Simulation summary

According to PBEsol on rescaled r2SCAN geometries, one Br atom captured by the Ti monovacancy in tetragonal titanium aluminide (space group P4/mmm) (Br next to 4 Ti and 8 Al) (remark: not checked against measurements; run without spin, though r2SCAN would give the crystal moments) has a vacancy trapping energy of interstitial bromine neglecting zero-point energy (positive when trapping is favorable) of 3.52 eV and a zero-point-corrected vacancy binding energy E_bind of interstitial Br (ZPE from r2SCAN, positive when binding is favorable) of 3.54 eV.
At the r2SCAN+rVV10 on rescaled r2SCAN geometries level, one Br atom captured by the Si monovacancy in orthorhombic dinickel silicide (space group Pnma) (Br next to 10 Ni) (remark: not checked against measurements; the whole cell distorts with the interstitial, so it may depend much on the cell's size; the small cell strains the interstitial, raising its energy) shows a vacancy trapping energy of interstitial bromine neglecting zero-point energy (positive when trapping is favorable) of 5.31 eV and a zero-point-corrected vacancy binding energy E_bind of interstitial Br (ZPE from r2SCAN, positive when binding is favorable) of 5.31 eV.
According to r2SCAN+rVV10 on rescaled r2SCAN geometries, one Br atom captured by the Al monovacancy in cubic trinickel aluminide (space group Pm3̄m) (Br next to 12 Ni) (remark: not checked against measurements; run without spin, though r2SCAN would give the crystal moments; the small cell strains the interstitial, raising its energy) has a vacancy trapping energy of interstitial bromine neglecting zero-point energy (positive when trapping is favorable) of 5.53 eV and a zero-point-corrected vacancy binding energy E_bind of interstitial Br (ZPE from r2SCAN, positive when binding is favorable) of 5.56 eV.
At the RPBE on rescaled r2SCAN geometries level, Br trapped at a vacancy of Pt in PtAl2 (space group Fm-3m) (Br next to 8 Al) (remark: not checked against measurements; the lowest interstitial has a host atom off its site, which may take a high barrier to reach; in the undisturbed crystal it would dissolve less, bind to vacancies much more strongly and perhaps move faster) shows a vacancy trapping energy of interstitial bromine neglecting zero-point energy (positive when trapping is favorable) of 2.27 eV and a zero-point-corrected vacancy binding energy E_bind of interstitial Br (ZPE from r2SCAN, positive when binding is favorable) of 2.27 eV.